r²SCAN gives Pt2NiIn in P4/mmm, tetragonal a resistivity times mean free path along worst axis of 13.2 ×10⁻¹⁶ Ω m² and a spin polarisation of current of 10 %.
r²SCAN gives AgGa8 in I4/mmm, tetragonal a states at the Fermi level of 0.36 per eV per atom.
r²SCAN gives TiNb5C6 in C2/m, monoclinic an absorption of a small sphere in water (400 to 700 nm) of 16 μm²/μm³ and an absorption of a small sphere in water (700 to 1350 nm) of 8.8 μm²/μm³.
r²SCAN predicts that Co4Zn5 in I4/mmm, tetragonal has a permittivity at 633 nm (ε1) of 0.46 and a permittivity at 633 nm (ε2) of 14.
r2SCAN+U predicts that VAs2O7 in P2_1, monoclinic has a largest spin moment within a sphere of 0.80 μB and a best other order less best altermagnet of -1.9 meV per magnetic atom.
r²SCAN gives Mg2Pt3Al in Cmmm, orthorhombic a unscreened plasma energy of free electrons of 6.61 eV, a least unscreened plasma energy over polarisations of 5.77 eV, a lowest plasmon of 18.63 eV, a plasmonic quality −ε1/ε2 at 633 nm of 0.42, a sunlight absorbed by an opaque piece of 34 % and a daylight through a 10 nm film of 29 %.
r²SCAN gives Pr2O2Te in I4/mmm, tetragonal a distance to the next valence band of 0.80 eV.
r²SCAN predicts that Y4RuZn3 in Pmmm has a reflectance (450 nm) of 49 %, a reflectance (550 nm) of 50 %, a reflectance (633 nm) of 47 % and a reflectance (650 nm) of 46 %.
HSE06 predicts that K6U2Mo4O21 in P-1 has a calculated least direct gap of 4.19 eV, a calculated band gap with spin-orbit coupling of 3.80 eV and a calculated least direct gap with spin-orbit coupling of 3.81 eV.
r²SCAN gives CdMnCr4Se8 in F-43m, cubic a mean Bader basin volume (Cd) of 21.3 Å³, a mean Bader basin volume (Mn) of 15.7 Å³, a mean Bader basin volume (Cr) of 10.9 Å³ and a mean Bader basin volume (Se) of 28.6 Å³.
r²SCAN gives CaZnSi2 in Cmcm, orthorhombic a calculated band gap of 0.00 eV.
r²SCAN gives NiRu3As8 in P2/m, monoclinic a nearest neighbours (Ni–As) of 2.39 Å and a nearest neighbours (Ru–As) of 2.44 Å.
r2SCAN+rVV10 gives ordered Sr3As1.5P0.5 in P2_1/c, monoclinic a bulk over shear modulus of 2.82, a longitudinal sound speed of 3.73 km/s, a transverse sound speed of 1.83 km/s, a mean sound speed of 2.06 km/s, a Debye temperature of 189 K and a minimum lattice thermal conductivity of 0.39 W/(m K).
r²SCAN gives HfTaGe in Pnma, orthorhombic a mean Bader charge (Hf) of 1.37 e, a mean Bader charge (Ta) of 0.25 e and a mean Bader charge (Ge) of -1.63 e.
r²SCAN predicts that YIrH3 in Cmcm, orthorhombic has a nearest neighbours (Ir–H) of 1.66 Å and a nearest neighbours (Y–H) of 2.35 Å.
r²SCAN gives ordered Sr0.75Ca0.25Zn2 in R3m, rhombohedral a states at the Fermi level per eV per atom of its element (Sr 4d) of 0.97, a states at the Fermi level per eV per atom of its element (Ca 3d) of 0.78 and a states at the Fermi level per eV per atom of its element (Zn 3d) of 0.008.
r²SCAN gives TiMnAs2 in P-3m1 a site moments (Ti) of 0.35 μB, a site moments (Mn) of 3.78 μB and a site moments (As) of -0.08 μB.
r²SCAN gives MgPtAgZn in F-43m, cubic an energy of formation of -0.47 eV/atom.
r2SCAN+rVV10 predicts that C16H13BrO2S in P-1, triclinic has a hole mass (at 14° from [01−1]) of 1.7 m_e, a hole mass (at 13° from the normal to the bc plane) of 4.2 m_e and a hole mass (at 19° from [011]) of 14 m_e.
r2SCAN+rVV10 gives NiRh3Se8 in C2/m, monoclinic a states at the Fermi level of 0.47 per eV per atom.
r²SCAN predicts that Rb3ScTa2O8 in P-3m1 has a quadrupole coupling size (Ta) of 520 MHz and a highest NQR line (Ta) of 111 MHz.
r²SCAN gives Mn2WSi in Fm-3m, cubic an interband ε2 (3 eV) of 40 and an interband ε2 (5 eV) of 14.
r²SCAN predicts that Rh6Ga5 in Immm, orthorhombic (remark: metallic, and in good metals electrons carry most of the heat) has a bulk over shear modulus of 2.21, a longitudinal sound speed of 5.49 km/s, a transverse sound speed of 2.91 km/s, a mean sound speed of 3.26 km/s, a Debye temperature of 401 K and a minimum lattice thermal conductivity of 1.1 W/(m K).
r²SCAN predicts that Pd5CuZn6 in Cmmm, orthorhombic (remark: metallic, and in good metals electrons carry most of the heat) has a bulk over shear modulus of 2.87, a longitudinal sound speed of 4.77 km/s, a transverse sound speed of 2.33 km/s, a mean sound speed of 2.61 km/s, a Debye temperature of 325 K and a minimum lattice thermal conductivity of 0.91 W/(m K).